crystal  symmetry  functional  DFT-PBEsol average linear TEC in the range 300–1000 K [10⁻⁶/K]  direction-averaged linear CTE at 300 K from PBEsol [10⁻⁶/K]  thermodynamic Gruneisen parameter γ<sub>th</sub> from PBEsol at T = 300 K  isochoric thermal pressure coefficient at 300 K calculated with the PBEsol functional [MPa/K]
CoCeGe<sub>2</sub>  Cmcm, #63  PBEsol, quasi-harmonic to first order  12.0  10.9  1.63  3.72